First-principles data

| Compound | System | Functional | Remark | e33 [C/m²] | e31 [C/m²] | e15 [C/m²] | e31,f [C/m²] |
|---|---|---|---|---|---|---|---|
| wz-GaN with a cation-site Y concentration of 16.7% | (0001) growth plane, +2% biaxial strain, one quasi-random Ga$_{40}$Y$_8$N$_{48}$ simulation cell, free of domain walls | PBEsol | not checked against measurements | 1.76 | -0.43 | -0.21 | -1.16 |